DFT-r2SCAN run on Mg17In12 (I-43m) finished: Im ε_inter at ħω = 0.5 eV = 216, Im ε_inter at ħω = 0.75 eV = 137, Im ε_inter at ħω = 1 eV = 82, Im ε_inter at ħω = 1.25 eV = 64, Im ε_inter at ħω = 1.5 eV = 51, Im ε_inter at ħω = 2 eV = 23
DFT-HSE06 run on CsLiPbSe2 (C2/m) finished: calculated bandgap = 2.2 eV
DFT-HSE06 run on SrThP2S8 (P42/mbc) finished: calculated direct band gap = 3.37 eV, calculated band gap with SOC = 3.35 eV, calculated min. direct gap (incl. SOC) = 3.35 eV
DFT-r2SCAN run on Zr2Nb3Ga4 (P21/c) finished: plasma frequency = 2.27 eV, √⟨v_F²⟩ = 2.48 ×10⁵ m/s, ρ0λ product = 25.9 ×10⁻¹⁶ Ω m², minimum plasma frequency = 1.90 eV, highest plasma frequency ωp in any direction = 2.56 eV, ρλ product along the best axis = 20.2 ×10⁻¹⁶ Ω m²
DFT-HSE06 run on elpasolite Cs2NaGdBr6 finished: calculated direct band gap = 5.26 eV
DFT-r2SCAN run on La2Au3GaGe4 (P-4m2) finished: D(EF) with spin-orbit interaction = 0.21 per eV per atom
r2SCAN+rVV10 run on C15H9NO3 (P-1) finished: per-atom electron population of the occupied C(2p) states = 2.6, mean energy of the filled carbon 2p states measured from the valence band edge = -5.28 eV, per-atom electron population of the occupied H(1s) states = 0.7, mean energy of the filled hydrogen 1s states measured from the valence band edge = -5.97 eV, per-atom electron population of the occupied O(2p) states = 4.5, mean energy of the filled oxygen 2p states measured from the valence band edge = -4.20 eV
DFT-r2SCAN run on CaAu3Ga4 (P4/mmm) finished: average Bader volume per Ca atom = 14.7 Å³, average Bader volume per Au atom = 26.7 Å³, average Bader volume per Ga atom = 16.1 Å³